First-principles data

r2SCAN + SOC run on LiPb2Br4Cl (C2/m) finished: r2SCAN gap with SOC = 2.65 eV
r²SCAN run on Th3AgC (Cmcm) finished: DOS at E_F = 0.77 per eV per atom
r²SCAN run on SrMg2Cu2 (C2/m) finished: 46 component of the elastic stiffness tensor in Voigt notation = -2.3 GPa
r2SCAN+U+rVV10 run on NH4MnCl3 (P2_1/c) finished: conduction-band density-of-states effective mass = 8.1 m₀, effective density of states at the conduction band edge at 300 K = 5.8e+20 cm⁻³, spacing of the two lowest conduction bands in the spin channel of the CBM = 0.00 eV, energy distance to the bottom of the conduction band of opposite spin = 0.01 eV, effective mass (holes) = 4.5 m₀, DOS effective mass m*_DOS (holes) = 4.6 m₀
r2SCAN shifted to the HSE06 gap run on Cs2CmF6 (P-3m1) finished: long-wavelength index of refraction = 1.56, clamped-ion dielectric permittivity ε(∞) = 2.44, index of refraction at 589 nm = 1.58, long-wavelength Δn = 0.033, Δn at 589 nm = 0.036, direct absorption edge (α = 1 μm⁻¹) = 3.48 eV
r²SCAN run on K2PtIn2O6 (C2/m) finished: average Bader charge of K = 0.85 e, average Bader charge of Pt = 1.54 e, average Bader charge of In = 1.88 e, average Bader charge of O = -1.17 e
r²SCAN run on Mg3ZrNi8 (R3m) (remark: metallic, and in good metals electrons carry most of the heat) finished: ratio of bulk modulus to shear modulus = 2.08, longitudinal acoustic velocity = 6.05 km/s, transverse speed of sound = 3.28 km/s, Debye sound velocity v_D = 3.66 km/s, T_D = 463 K, minimal lattice thermal conductivity (k_min) = 1.3 W/m·K
r2SCAN+rVV10 run on Na4AgBr5 (R-3m) finished: 4d-projected electron count per Ag site in the occupied bands = 9.9, mean energy of the filled silver 4d states measured from the valence band edge = -1.82 eV, 4p-projected electron count per Br site in the occupied bands = 5.7, mean energy of the filled bromine 4p states measured from the valence band edge = -2.03 eV
r2SCAN+rVV10 run on NiMn2Se3 (P2_1/m) finished: G = 25.5 GPa, E-modulus = 63.3 GPa, Poisson ratio = 0.24, density ρ = 5.81 g/cm^3, bulk modulus = 38.9 GPa, Ranganathan–Ostoja-Starzewski anisotropy index = 0.65
r²SCAN run on HfAu4Zn (C2/m) finished: DOS at E_F with SOC = 0.29 per eV per atom
r²SCAN run on lutetium vanadate (P4/nbm) finished: unsigned quadrupole coupling constant (QCC) of V = 10.4 MHz, highest ν_NQR(V) = 2.22 MHz, zz component of the O electric-field-gradient tensor in its principal axis system = -4.18 ×10²¹ V/m², (V_xx − V_yy)/V_zz at the O site = 0.65, unsigned quadrupole coupling constant (QCC) of O = 2.59 MHz, highest ν_NQR(O) = 0.726 MHz
r2SCAN+U run on BiNiAtO6 (P-31c) finished: unsigned quadrupole coupling constant (QCC) of Ni = 1.07 MHz, highest ν_NQR(Ni) = 0.534 MHz, zz component of the At electric-field-gradient tensor in its principal axis system = 5.23 ×10²¹ V/m², (V_xx − V_yy)/V_zz at the At site = 0.00, zz component of the O electric-field-gradient tensor in its principal axis system = 13.7 ×10²¹ V/m², (V_xx − V_yy)/V_zz at the O site = 0.63